According to r²SCAN, KAuO2 (Pmmm) has an elastic constant C11 of 267 GPa, an elastic constant C12 of 13.1 GPa, an elastic constant C13 of 45.4 GPa, an elastic constant C22 of 52.0 GPa, an elastic constant C23 of 29.0 GPa and an elastic constant C33 of 125 GPa.

According to r2SCAN+rVV10 shifted to the HSE06 gap, K₅US₅ (No. 12) has a refractive index for 589 nm light polarised parallel to the a-axis of 2.06, a refractive index at 589 nm normal to the ab plane of 2.08 and a refractive index n along [010] at λ = 589 nm of 2.11.

According to r²SCAN, Sc4Rh3Ga (P4/mmm) has a ⟨q_Bader⟩(Sc) of 1.54 e, a ⟨q_Bader⟩(Rh) of -1.65 e and a ⟨q_Bader⟩(Ga) of -1.24 e.

At the r²SCAN level, MnIr5Zn2B2 (P4/mbm) shows a formation energy from the elements of -0.27 eV atom⁻¹.

At the r²SCAN level, BaHo4Si5O17 (P21/m) shows an electron m* at 7° relative to [101] of 0.46 m₀ and an effective electron mass m*e (⊥ to that direction) of 0.49 m₀.

According to r²SCAN, Ni₈Pt₆Zn (No. 2) has an electric field gradient Vzz at Zn of 3.00 ×10²¹ V/m², a quadrupole asymmetry parameter for zinc of 0.13, an absolute value of the nuclear quadrupole coupling constant of zinc of 8.84 MHz and a Zn NQR frequency ν_NQR (highest line) of 2.64 MHz.

At the r²SCAN level, FePd₄ (No. 87) shows a formation energy from the elements of -0.12 eV atom⁻¹.

According to r²SCAN, Sr₂RhZn₃Ga₄ (No. 115) has an electronic density of states at the Fermi level N(EF) of 0.44 per eV per atom.